- Ag2GeSeS2 (Cmc21), (100) surface, ending in Ag over S: r2SCAN γ_surf 0.19 J/m²
- FeNi4 (101) (I4/m, no. 87), a half layer of Fe termination above Ni: r2SCAN displacement of surface iron atoms away from the middle of the slab -0.18 Å
- CdGa4P4S (R3m, no. 160): r2SCAN volume per atom 21.1 Å3/atom
- La2Si2O7 (P1, no. 1), V_O, 1a site, fractional coordinates 0.64, 0.04, 0.01, growth limit where the defect forms most readily: r2SCAN with HSE06 band edges (remark: further charges may be stable) defect formation energy with EF halfway between the VBM and CBM 0.54 eV